Computed values

Crystal	System	Method	Remark	Result
amorphous InGaZnO4 generated with a cooling rate of 3 K/ps	Ga atom (bonded to 4 O at 1.81 to 1.92 Å), pristine structure from quench run 1	r²SCAN	such values missed their lab check; a learned potential made the glass; the sign means little, as η is near 1	quadrupole coupling C_Q of ⁷¹Ga 13.9 MHz; field-gradient asymmetry η 0.91
amorphous mixed oxide of indium, gallium and zinc in the atomic proportions 3:1:2	Ga atom (bonded to 4 O at 1.81 to 1.93 Å), pristine structure from quench run 3	LAK on r2SCAN geometries	such values missed their lab check; a learned potential made the glass; the sign means little, as η is near 1	quadrupole coupling C_Q of ⁷¹Ga -14.3 MHz
a-InGaO (In:Ga = 1:5)	Ga atom (bonded to 4 O; 2.52 Å from the defect) at interstitial H (charge -1; as a hydroxyl; nearest metals Ga at 2.5 Å, Ga at 2.5 Å, Ga at 2.7 Å, Ga at 3.0 Å and Ga at 3.1 Å)	LAK on r2SCAN geometries	such values missed their lab check; a learned potential made the glass; metals trap two of the electrons, and in HSE06 such forms are almost never as stable as charge +1; includes a lasting rearrangement of the glass	quadrupole coupling C_Q of ⁷¹Ga -13.1 MHz
amorphous mixed oxide of indium, gallium and zinc in the atomic proportions 1:3:2	Ga atom (neighbours O at 1.86, 1.87, 1.92 and 1.96 Å; nearest metal Ga at 2.87 Å; 2.26 Å from the defect) at an O vacancy (charge +2; the missing O was bonded to 1 In and 2 Ga; nearest metals Ga at 2.3 Å, In at 2.3 Å, Ga at 2.8 Å, Ga at 3.2 Å and Ga at 3.2 Å)	r²SCAN	such values missed their lab check; a learned potential made the glass	quadrupole coupling C_Q of ⁷¹Ga 56.8 MHz; field-gradient asymmetry η 0.08
amorphous mixed oxide of indium, gallium and zinc in the atomic proportions 5:1:6	Ga atom (bonded to 5 O; 3.75 Å from the defect) at an O vacancy (charge +2; the missing O was bonded to 3 In and 1 Zn; nearest metals In at 2.4 Å, In at 2.5 Å, Zn at 2.7 Å, In at 2.9 Å and Zn at 3.1 Å)	HSE06 on r2SCAN geometries	such values missed their lab check; a learned potential made the glass	quadrupole coupling C_Q of ⁷¹Ga -6.0 MHz
amorphous mixed oxide of indium, gallium and zinc in the atomic proportions 10:1:1	Ga atom (bonded to 5 O; 3.44 Å from the defect) at an O vacancy (charge +2; the missing O was bonded to 3 In and 1 Zn; nearest metals Zn at 2.1 Å, In at 2.2 Å, In at 2.3 Å, In at 2.3 Å and Ga at 3.4 Å)	r²SCAN	such values missed their lab check; a learned potential made the glass	quadrupole coupling C_Q of ⁷¹Ga -6.0 MHz; field-gradient asymmetry η 0.57
amorphous-phase Ga2O3	Ga atom (bonded to 5 O at 1.83 to 2.15 Å) (the higher in coupling of 2 such), pristine structure from quench run 2	r²SCAN	such values missed their lab check; a learned potential made the glass; the sign means little, as η is near 1	quadrupole coupling C_Q of ⁷¹Ga 12.3 MHz; field-gradient asymmetry η 0.92
a-GaZnO (Ga:Zn = 5:1)	Ga atom (bonded to 5 O; 3.53 Å from the defect) at interstitial H (charge -1; as a hydroxyl; nearest metals Ga at 2.3 Å, Zn at 2.8 Å, Ga at 3.0 Å, Ga at 3.1 Å and Ga at 3.1 Å)	HSE06 on r2SCAN geometries	such values missed their lab check; a learned potential made the glass; metals trap two of the electrons, and in HSE06 such forms are almost never as stable as charge +1	quadrupole coupling C_Q of ⁷¹Ga 14.7 MHz
amorphous mixed oxide of indium, gallium and zinc in the atomic proportions 1:4:1	Ga atom (bonded to 5 O; 2.67 Å from the defect) at interstitial H (charge -1; as a hydroxyl; nearest metals Ga at 2.4 Å, Ga at 2.5 Å, In at 2.6 Å, Ga at 2.7 Å and In at 2.9 Å)	HSE06 on r2SCAN geometries	such values missed their lab check; a learned potential made the glass; metals trap two of the electrons, and in HSE06 such forms are almost never as stable as charge +1; includes a lasting rearrangement of the glass	quadrupole coupling C_Q of ⁷¹Ga 25.1 MHz
amorphous mixed oxide of indium, gallium and zinc in the atomic proportions 2:2:1	Ga atom (bonded to 4 O; 2.67 Å from the defect) at interstitial H (charge -1; as H on metal; nearest metals Zn at 1.6 Å, In at 2.1 Å, Ga at 2.7 Å, In at 2.8 Å and In at 3.3 Å)	HSE06 on r2SCAN geometries	such values missed their lab check; a learned potential made the glass; usually not the lowest form at this charge; includes a lasting rearrangement of the glass; the sign means little, as η is near 1	quadrupole coupling C_Q of ⁷¹Ga -30.1 MHz
amorphous In-Ga-Zn oxide (In:Ga:Zn = 2:1:1)	Ga atom (bonded to 5 O; to 4 O without the defect; 2.38 Å from the defect) at interstitial H (charge -1; as a hydroxyl; nearest metals Ga at 2.4 Å, In at 2.7 Å, In at 2.9 Å, Zn at 2.9 Å and In at 3.1 Å)	r²SCAN	such values missed their lab check; a learned potential made the glass; the structure isn't a minimum in HSE06; it may ionize in a larger cell; metals trap two of the electrons, and in HSE06 such forms are almost never as stable as charge +1; includes a lasting rearrangement of the glass	quadrupole coupling C_Q of ⁷¹Ga -16.6 MHz; field-gradient asymmetry η 0.63
a-InGaO (In:Ga = 1:2)	Ga atom (bonded to 5 O and 1 H; to 5 O without the defect; 1.76 Å from the defect) at an O vacancy holding one H (charge +1; as H on metal; the missing O was bonded to 2 In and 2 Ga; nearest metals Ga at 1.8 Å, Ga at 2.2 Å, In at 2.3 Å, In at 2.7 Å and Ga at 3.5 Å)	HSE06 on r2SCAN geometries	such values missed their lab check; a learned potential made the glass; includes a lasting rearrangement of the glass; the sign means little, as η is near 1	quadrupole coupling C_Q of ⁷¹Ga -14.9 MHz
a-InGaO (In:Ga = 1:1)	Ga atom (bonded to 4 O at 1.84 to 1.90 Å) (the lower in coupling of 2 such), pristine structure from quench run 1	r²SCAN	such values missed their lab check; a learned potential made the glass; the sign means little, as η is near 1	quadrupole coupling C_Q of ⁷¹Ga -10.0 MHz; field-gradient asymmetry η 0.97
amorphous In-Ga-Zn oxide (In:Ga:Zn = 1:2:1)	Ga atom (bonded to 4 O; to 5 O without the defect; 3.21 Å from the defect) at interstitial H (charge +1; as a hydroxyl; nearest metals Zn at 2.4 Å, Ga at 2.4 Å, In at 2.4 Å, Ga at 2.8 Å and In at 2.8 Å)	HSE06 on r2SCAN geometries	such values missed their lab check; a learned potential made the glass	quadrupole coupling C_Q of ⁷¹Ga 25.8 MHz
amorphous mixed oxide of indium, gallium and zinc in the atomic proportions 4:2:3	Ga atom (bonded to 4 O at 1.83 to 1.90 Å) (the lower in coupling of 2 such), pristine structure from quench run 3	LAK on r2SCAN geometries	such values missed their lab check; a learned potential made the glass; the sign means little, as η is near 1	quadrupole coupling C_Q of ⁷¹Ga 8.5 MHz
amorphous In-Ga-Zn oxide (In:Ga:Zn = 2:3:1)	Ga atom (neighbours O at 1.84, 1.84, 1.86 and 1.87 Å; nearest metal Ga at 2.91 Å; 2.25 Å from the defect) at an O vacancy (charge +2; the missing O was bonded to 1 In and 2 Ga; nearest metals Ga at 2.2 Å, In at 2.3 Å, Ga at 2.4 Å, Ga at 3.4 Å and Zn at 3.5 Å)	r²SCAN	such values missed their lab check; a learned potential made the glass	quadrupole coupling C_Q of ⁷¹Ga 24.8 MHz; field-gradient asymmetry η 0.41
amorphous mixed oxide of indium, gallium and zinc in the atomic proportions 1:1:2	Ga atom (bonded to 5 O at 1.93 to 1.99 Å), pristine structure from quench run 6	r²SCAN	such values missed their lab check; a learned potential made the glass	quadrupole coupling C_Q of ⁷¹Ga 11.2 MHz; field-gradient asymmetry η 0.88
amorphous In-Ga-Zn oxide (In:Ga:Zn = 3:1:1)	Ga atom (bonded to 5 O at 1.83 to 2.27 Å), defect-free, quenched sample 1	r²SCAN	such values missed their lab check; a learned potential made the glass	quadrupole coupling C_Q of ⁷¹Ga 24.3 MHz; field-gradient asymmetry η 0.84
amorphous Ga-Zn oxide (Ga:Zn = 1:2)	Ga atom (bonded to 4 O at 1.81 to 1.93 Å), defect-free, quenched sample 1	HSE06 on r2SCAN geometries	such values missed their lab check; a learned potential made the glass	quadrupole coupling C_Q of ⁷¹Ga 22.7 MHz
amorphous mixed oxide of indium, gallium and zinc in the atomic proportions 4:1:1	Ga atom (bonded to 5 O; 2.65 Å from the defect) at interstitial H (charge +1; as a hydroxyl; nearest metals Zn at 2.3 Å, In at 2.6 Å, Ga at 2.7 Å, In at 2.7 Å and In at 2.9 Å)	LAK on r2SCAN geometries	such values missed their lab check; a learned potential made the glass; includes a lasting rearrangement of the glass	quadrupole coupling C_Q of ⁷¹Ga -9.9 MHz